formula	space group	system	functional	remark	result
Sr3InN3	P63/m	-	r2SCAN	without LO-TO splitting	highest zone-center phonon frequency 544 cm-1
CuAu-I AlAs2Ga	-	-	r2SCAN+SOC	-	undoped Seebeck coefficient (900 K) -388 μV/K
monoclinic H2I2O3Pb3	C2/m	-	r2SCAN	-	highest phonon frequency 3779 cm-1; highest longitudinal phonon frequency at gamma 3779 cm-1; mean phonon frequency 444 cm-1; Debye temperature of the mean phonon frequency 852 K; widest phonon gap 3058 cm-1; zero point energy 82.6 meV/atom
rhombohedral KLi6O6Ta	R-3m	at T = 300 K	r2SCAN	-	lattice thermal conductivity (a) 7.7 W/(m K); lattice thermal conductivity (b) 7.7 W/(m K); lattice thermal conductivity (c) 8.1 W/(m K)